| Compound | System | Functional | Shortest In-In distance within the cluster [Å] | Shortest distance to a surface O atom [Å] | Net Bader charge on the cluster [e] | Net Hirshfeld spin moment on the cluster [μB] | Adhesion energy against the free cluster frozen in this shape (positive if bound) [eV] |
|---|---|---|---|---|---|---|---|
| In_4 on clean MgO(100) | most stable 3D or vertical isomer | r2SCAN+rVV10 | 2.70 | 2.31 | -0.16 | 0.0 | 2.13 |